With r2SCAN+rVV10, we obtain for the reaction O-H* + Ta(NMe2)5 → O-Ta(NMe2)4* + HNMe2 (Ta(NMe2)5 = pentakis(dimethylamido)tantalum) on amorphous SiO2 with 4.1×10¹⁴ OH/cm² (1.45 nm² surface unit cell) (remark: one patch of a glass that a learned potential made; the slab has a lower form) a dTS(H–N) of the bond formed in the reaction of 1.36 Å, a dTS(Ta–O) of the bond formed in the reaction of 3.22 Å, a dTS(O–H) of the bond cleaved in the reaction of 1.13 Å, a dTS(Ta–N) of the bond cleaved in the reaction of 2.19 Å, a lower bound on the imaginary frequency along the reaction coordinate at the transition state of 389 cm-1 and a zero-point correction to the activation energy measured from the separated reactants of -0.01 eV.
With r2SCAN+rVV10, we obtain for the band of the Si-F stretch of F bonded to Si (mixed with the motion of the slab's own bonds; 9 modes per cell) on β-Si3N4(0001) with 6.0 F and 6.0 NH per nm² (1.5 nm² supercell) (remark: not checked against measurements) a surface-normal component of the infrared intensity per cell of 280 km/mol.
Calculations on a Ga atom (bonded to 4 O at 1.80 to 1.91 Å) in amorphous phase of In-Ga-Zn-O with 4:1:1 cation stoichiometry (undefected host, quenched structure no. 1) with r2SCAN with semicore states (remark: such values missed their lab check; a learned potential made the glass) yield a ⁷¹Ga quadrupole coupling constant (C_Q) of 26.1 MHz.
With HSE06 (partly with r2SCAN force constants) + T-matrix and Boltzmann transport, we obtain for the point defect Mg_i in cubic boron arsenide (q = +2, defect density 1×10²⁰ cm⁻³, RTA at 300 K, without phonon-carrier scattering) (remark: the same calculation in r2SCAN missed its lab check on dopants that give free carriers; from a small supercell, whose images affect the defect strongly) a phonon frequency at 50% cumulative lattice thermal conductivity of 3.0 THz and a phonon mean free path at 50% cumulative thermal conductivity of 570 nm.
With r2SCAN, we obtain for an In atom (with a share of the trapped electrons; neighbours O at 2.15, 2.18 and 2.19 Å; nearest metal Ga at 2.77 Å; 1.6 Å from the defect) at an O vacancy (charge 0; the missing O was bonded to 1 In and 1 Ga; nearest metals In at 1.6 Å, Ga at 1.6 Å, In at 3.2 Å, Zn at 3.6 Å and Ga at 3.8 Å) in underdense amorphous InGaZnO4 of density 4.75 g/cm³ (remark: such values missed their lab check, which had only other elements; a learned potential made the glass) an indium-115 quadrupolar coupling C_Q of -313 MHz and a quadrupolar asymmetry parameter ηQ of 0.67.
With rev-vdW-DF2, we obtain for atomic oxygen incorporated interstitially just below the (0001)-oriented Ru surface (weakest-bound O at 5.2 atoms/nm² (3/cell), most stable site at 2.15–4.3 Å depth, others still adsorbed) (remark: this method missed its lab check on pure metals) an E_rel with respect to O_ads of 3.77 eV.
With HSE06, we obtain for a nearest-neighbor Va_Zr–Va_O pair in HZO (Pc, #7) (polar orthorhombic phase, Hf and Zr in alternate (001) planes, charge -3, spin 1/2, on the O site with 1 Hf and 2 Zr at a mean 2.11 Å, about C1 symmetry, nucleus: O with 1 Zr at 1.92 Å and 1 Hf at 2.00 Å, 4.85 Å from the atom with the most spin) a p-orbital spin population in the atom's PAW sphere of 0.006 electrons.
Calculations on an O atom (bonded to 3 In and 1 Ga; to 2 In and 1 Ga without the defect; 3.07 Å from the defect) at interstitial H (charge +1; as a hydroxyl; nearest metals In at 2.6 Å, In at 2.6 Å, In at 2.7 Å, In at 3.1 Å and In at 3.3 Å) in amorphous phase of In-Ga-Zn-O with 3:1:2 cation stoichiometry with HSE06 on r2SCAN geometries (remark: such values missed their lab check; a learned potential made the glass) yield a ¹⁷O quadrupole coupling constant (C_Q) of 4.88 MHz.